Computed values

We ran HSE on hexagonal NiPtSn₂Zn₃ (space group P6₃/mmc) and found that its calculated band gap is 0.0 eV.
We ran HSE on Cs2SrGeBr6 (space group Fm-3m) and found that its calculated band gap is 4.0 eV.
We ran HSE on Na2HTeSO5F3 (space group P21/c) and found that its calculated band gap is 5.6 eV.
We ran HSE on YMgAlGe2 (space group P3m1) and found that its calculated band gap is 0.0 eV.
When monoclinic AuCaPtSb₂ (space group P2₁/m) is calculated with HSE, the calculated band gap is 0.0 eV.
When triclinic BaNbO₆SrY (space group P1̄) is calculated with HSE, the calculated band gap is 4.7 eV.
We ran r²SCAN on tetragonal CuLiO₂Pu₂Se₂ (space group P4̄m2) and found that its calculated band gap is 0.2 eV.
When monoclinic C₁₄H₁₁NO₃ (space group P2₁) is calculated with HSE, the calculated band gap is 3.6 eV.
We ran HSE on orthorhombic La₂N₃Ru (space group Immm) and found that its calculated band gap is 0.6 eV.
When tetragonal Ag₇Ga₂Mg₃ (space group I4/mmm) is calculated with r²SCAN, the calculated band gap is 0.0 eV.
When orthorhombic Cr₂GaSe₈V₂ (space group Imm2) is calculated with HSE, the calculated band gap is 0.2 eV.
When orthorhombic O₂Ta₃ (space group Aem2) is calculated with r²SCAN, the calculated band gap is 0.0 eV.
When Cu2HgS (space group I-42d) is calculated with HSE, the calculated band gap is 1.4 eV.
We ran r²SCAN on tetragonal AlCu (space group I4₁/amd) and found that its calculated band gap is 0.0 eV. As measured, AlCu (C2/m) has a band gap of 0 eV (metallic, no gap).
When Na2DyBiSe4 (space group P2/m) is calculated with HSE (remark: 4f levels left out), the calculated band gap is 2.3 eV.
When monoclinic Cl₄HfI₂In₂ (space group C2/m) is calculated with HSE, the calculated band gap is 2.9 eV.
We ran HSE on tetragonal NiO₆RuSr₂ (space group I4/m) and found that its calculated band gap is 0.6 eV.
We ran HSE on monoclinic As₂Cu (space group P2₁/c) and found that its calculated band gap is 1.1 eV.
When monoclinic C₄H₉N (space group P2₁/c) is calculated with HSE, the calculated band gap is 5.6 eV.
When tetragonal B₂GaHf₂Ir₅ (space group P4/mbm) is calculated with r²SCAN, the calculated band gap is 0.0 eV.
We ran HSE on monoclinic La₂PdSn₂ (space group C2/m) and found that its calculated band gap is 0.0 eV.
We ran HSE on tetragonal AgGa₅Te₈ (space group P4̄2m) and found that its calculated band gap is 1.0 eV.
When orthorhombic Cl₃ISr₂ (space group Amm2) is calculated with HSE, the calculated band gap is 5.3 eV.
When monoclinic KO₄RbRu (space group P2₁/m) is calculated with HSE, the calculated band gap is 2.7 eV.